First-principles data

1. zinc-blende SiC (3C, F-43m) with 3.12% Pb substitution on the C sublattice (1.5×10²¹ dopants/cm³), periodic charge-neutral doping, pristine r2SCAN lattice constants, SOC not included: TASK on r2SCAN geometries (remark: not checked against measurements; the valence band edge is ill-defined) theoretical average energy of the lowest dopant band in the gap above the VB edge 0.74 eV, theoretical lower band edge of the lowest impurity band inside the band gap above the valence-band top 0.57 eV, theoretical top of the lowest impurity band in the gap above the valence band edge 1.30 eV, fractional occupation of the lowest impurity band within the gap 100 %, Pb site-projected fraction of the lowest impurity band in the gap 33 %, Pb neighbor projection of the lowest in-gap impurity band 22 %
2. amorphous SiO2 with 2.1 OSiMe3 and 2.1 OH per nm², C atom (in C4H13HfO4; bonded to 3 H and O; C-O 1.44 Å) of reacted Hf(OMe)4 (turned into C4H13HfO4 (with H from the slab, on O)), coverage 0.69 per nm²: r2SCAN ΔSCF on r2SCAN+rVV10 geometries (remark: its lab check passed, but had no case like this; one small patch, and a learned potential made the glass; the surface is metastable, as it has a lower form; other products may be lower) C 1s core ionization energy (relative to the vacuum level of the surface with no adsorbate, calibrated using one experimental peak) 291.55 eV
3. *Al(C2H5)F2 → *AlF2 + *C2H5 on the Al-terminated (100) facet of NiAl: optB88-vdW//rev-vdW-DF2 (remark: the same calculation in rev-vdW-DF2 missed its lab check) forward barrier E_a,fwd, referenced to the adsorbed reactant 0.56 eV, apparent activation barrier, referenced to the gas-phase reactant -2.09 eV
4. glassy ZrSiO4, one N2 molecule: r2SCAN on r2SCAN+rVV10 geometries (remark: not checked against measurements; a learned potential made the glass; in some cells what the saddle joins is unconfirmed, or the barrier is only a lower bound for its path) energy barrier for permeation from the gas phase to the highest saddle point on the most favourable path through the glass, median across 5 simulation cells 2.49 eV, energy barrier for diffusion along the easiest path through the glass (highest point minus lowest-energy site, median of 5 supercells) 2.20 eV
5. bare Si0.5Ge0.5(100), with buckled dimers (p(2×2)), surface Si atom (bonded to Si and 2 Ge, and to F of the adsorbate; 0.5 Å below the adsorbate-free surface's top heavy atom; one of 2 alike) beside reacted WF6 (split into F5W (on Ge and Si) and F (on Si)), coverage 0.82 per nm²: r2SCAN ΔSCF on r2SCAN+rVV10 geometries (remark: its lab check passed, but had no case like this; one random arrangement of the alloy; other products may be lower) initial-state component of the Si 2p3/2 binding energy shift with respect to the substrate line 0.68 eV
6. amorphous ternary oxide containing indium and zinc in a mole ratio of 1 to 5, O atom (bonded to 1 In and 4 Zn; 3.58 Å from the defect) at an O vacancy (charge +2; the missing O was bonded to 2 In and 2 Zn; nearest metals In at 2.4 Å, In at 2.5 Å, Zn at 2.6 Å, Zn at 2.6 Å and Zn at 3.4 Å): LAK on r2SCAN geometries (remark: such values missed their lab check; a learned potential made the glass) ¹⁷O quadrupole coupling C_Q (eQV_zz/h) 2.87 MHz
7. gas-phase dissociation Ge(hmds)(OH)⁻ → Ge(hmds) + OH⁻, hmds: bis(trimethylsilyl)amido: ωB97M-V//ωB97X-D3(BJ) (remark: not checked against measurements) E_diss at 0 K 3.11 eV
8. amorphous In-Ga-Zn-O (In:Ga:Zn = 1:4:1), O atom (neighbours Ga at 1.90 Å (which has 4 O), Ga at 1.99 Å (5 O), In at 2.14 Å (6 O), In at 2.60 Å (5 O); 2.51 Å from the defect) at an O vacancy (charge 0; the missing O was bonded to 1 In and 2 Ga; nearest metals Ga at 1.3 Å, In at 1.9 Å, Ga at 2.0 Å, Zn at 3.3 Å and Ga at 3.4 Å): HSE06 on r2SCAN geometries (remark: such values missed their lab check; a learned potential made the glass) ¹⁷O quadrupole coupling C_Q (eQV_zz/h) 3.51 MHz, asymmetry parameter η of the electric field gradient tensor 0.46